First-principles data

Compound	Space group	Case	Functional	Remark	Result
germanium	-	interstitial Co, charge state +1, 2 unpaired electrons, free-carrier scattering neglected	r2SCAN + T-matrix and Boltzmann transport	this method missed its lab check on dopants that give free carriers; leaves out scattering by the defect's spin or reorientation	threshold defect concentration (lowering the lattice thermal conductivity at 300 K by 10%) 3.1e+19 cm⁻³; threshold defect concentration (lowering the lattice thermal conductivity at 300 K by 50%) 5.7e+20 cm⁻³
zinc-blende boron monophosphide	F-43m, no. 216	substitutional La on the B site, q = +1, spin 1/2, with off-center relaxation of La, phonon-electron scattering omitted	HSE06 (partly with r2SCAN force constants) + T-matrix and Boltzmann transport	the same calculation in r2SCAN missed its lab check on dopants that give free carriers; leaves out scattering by the defect's spin or reorientation; rough, as its electronic state depends on the k-points	threshold defect concentration (lowering the lattice thermal conductivity at 300 K by 10%) 8.2e+17 cm⁻³; threshold defect concentration (lowering the lattice thermal conductivity at 300 K by 50%) 1.3e+19 cm⁻³
β-Si3N4	P63/m	Cd on Si's site, charge -2, no free-carrier scattering, averaged over directions	r2SCAN + T-matrix and Boltzmann transport	this method missed its lab check on dopants that give free carriers; the defect's scattering is probably a little low; this method makes the pure crystal's conductivity far too high; a defect's relative effect may be much too large	threshold defect concentration (lowering the lattice thermal conductivity at 300 K by 10%) 1.5e+18 cm⁻³; threshold defect concentration (lowering the lattice thermal conductivity at 300 K by 50%) 2.4e+19 cm⁻³
corundum-type gallia	-	substitutional W on the Ga site, charge state +3, free-carrier scattering neglected, directionally averaged	HSE06 (partly with r2SCAN force constants) + T-matrix and Boltzmann transport	the same calculation in r2SCAN missed its lab check on dopants that give free carriers; the defect's scattering is probably a little low	threshold defect concentration (lowering the lattice thermal conductivity at 300 K by 10%) 3e+19 cm⁻³; threshold defect concentration (lowering the lattice thermal conductivity at 300 K by 50%) 5.5e+20 cm⁻³
gallium(III) antimonide	-	substitutional Na on the Ga site, relaxed off-site Na, interstitial–vacancy-like configuration, defect charge -2, excluding scattering by free electrons and holes	r2SCAN + T-matrix and Boltzmann transport	this method missed its lab check on dopants that give free carriers; the defect's scattering is probably a little low	threshold defect concentration (lowering the lattice thermal conductivity at 300 K by 10%) 2.1e+18 cm⁻³; threshold defect concentration (lowering the lattice thermal conductivity at 300 K by 50%) 3.2e+19 cm⁻³
gallium monoarsenide	-	substitutional Zr on the Ga site, neutral charge state with 1 unpaired electron	HSE06 (partly with r2SCAN force constants) + T-matrix and Boltzmann transport	the same calculation in r2SCAN missed its lab check; leaves out scattering by the defect's spin or reorientation; from a small supercell, whose images affect the defect strongly	threshold defect concentration (lowering the lattice thermal conductivity at 300 K by 10%) 2.4e+18 cm⁻³; threshold defect concentration (lowering the lattice thermal conductivity at 300 K by 50%) 6.8e+19 cm⁻³
ZnInGaO4	R3m	Au on In's site, ordered model, neutral, averaged over directions	r2SCAN + T-matrix and Boltzmann transport	this method missed its lab check; the real, disordered material conducts heat much less well	threshold defect concentration (lowering the lattice thermal conductivity at 300 K by 10%) 5.9e+19 cm⁻³
zinc monoxide	-	substitutional Co on the Zn site, defects with charge +1 and 4 unpaired electrons, no phonon scattering by free carriers, mean over crystal directions	HSE06 (partly with r2SCAN force constants) + T-matrix and Boltzmann transport	the same calculation in r2SCAN missed its lab check on dopants that give free carriers; the defect's scattering is probably a little low; leaves out scattering by the defect's spin or reorientation; the change in the bonds probably reaches beyond the atoms calculated	threshold defect concentration (lowering the lattice thermal conductivity at 300 K by 10%) 1.1e+20 cm⁻³
rutile GeO2	P42/mnm	vacancy on O's site, neutral, averaged over directions	HSE06 (partly with r2SCAN force constants) + T-matrix and Boltzmann transport	the same calculation in r2SCAN missed its lab check; a lower structure may have been missed; this charge state may not be the stable one	threshold defect concentration (lowering the lattice thermal conductivity at 300 K by 10%) 2e+19 cm⁻³; threshold defect concentration (lowering the lattice thermal conductivity at 300 K by 50%) 3.3e+20 cm⁻³
indium mononitride	-	substitutional Ta on the In site, charge state +2, free-carrier scattering neglected, directionally averaged	PBEsol (partly with r2SCAN force constants) + T-matrix and Boltzmann transport	the same calculation in r2SCAN missed its lab check on dopants that give free carriers; the defect's scattering is probably a little low; from a small supercell, whose images affect the defect strongly; the host's gap nearly or wholly closes in this functional	threshold defect concentration (lowering the lattice thermal conductivity at 300 K by 10%) 1.2e+19 cm⁻³; threshold defect concentration (lowering the lattice thermal conductivity at 300 K by 50%) 1.7e+20 cm⁻³
4H-carborundum	-	substitutional Re on the C site, 4H, C(k) site, q = +3, off-center Re, no phonon-carrier scattering, orientational average	PBEsol (partly with r2SCAN force constants) + T-matrix and Boltzmann transport	the same calculation in r2SCAN missed its lab check on dopants that give free carriers; the defect's scattering is probably a little low; from a small supercell, whose images affect the defect strongly	threshold defect concentration (lowering the lattice thermal conductivity at 300 K by 10%) 6.6e+17 cm⁻³; threshold defect concentration (lowering the lattice thermal conductivity at 300 K by 50%) 1.4e+19 cm⁻³
aluminium antimonide	-	interstitial Fe, neutral charge state, spin magnetic moment 2 μ_B	PBEsol (partly with r2SCAN force constants) + T-matrix and Boltzmann transport	the same calculation in r2SCAN missed its lab check; leaves out scattering by the defect's spin or reorientation	threshold defect concentration (lowering the lattice thermal conductivity at 300 K by 10%) 1.2e+19 cm⁻³; threshold defect concentration (lowering the lattice thermal conductivity at 300 K by 50%) 1.8e+20 cm⁻³